First-principles data

Ni4TaHfSi4 (space group Cmmm)
functional: r²SCAN+rVV10
volume per atom: 12.9 Å3/atom